DFT results

[PBEsol on r2SCAN+rVV10 geometries] perovskite SrZrO3:La,Li (1 La_Sr + 1 Li_Sr per 8 f.u.), lowest-energy configuration found, zero stress, space group Pm, pseudocubic axes with a ≤ b ≤ c (remark: not checked against measurements): average Born effective charge of Li along the a axis = 1.26 e, ⟨Z*bb⟩ of Li = 1.17 e, average Born effective charge of Li along the c axis = 1.05 e, average Born effective charge of Zr along the a axis = 5.91 e, ⟨Z*bb⟩ of Zr = 5.86 e, average Born effective charge of Zr along the c axis = 5.79 e